DFT results

Formula; Space group; Functional; Result
RhFe2Mn; #119; r2SCAN meta-GGA; "mean Bader effective charge QB of Mn 0.59 e; mean Bader effective charge QB of Fe 0.20 e; mean Bader effective charge QB of Rh -0.99 e"
ScFe4Al8; I4/mmm; r2SCAN meta-GGA; "mean Bader effective charge QB of Sc 1.51 e; mean Bader effective charge QB of Fe -2.32 e; mean Bader effective charge QB of Al 0.97 e"
VRb2Cl5F; #107; r²SCAN+U+rVV10; "mean Bader effective charge QB of Rb 0.88 e; mean Bader effective charge QB of V 2.05 e; mean Bader effective charge QB of Cl -0.64 e; mean Bader effective charge QB of F -0.63 e"
SnCrTe3; #11; r²SCAN+rVV10; "mean Bader effective charge QB of Cr 0.99 e; mean Bader effective charge QB of Sn 0.72 e; mean Bader effective charge QB of Te -0.57 e"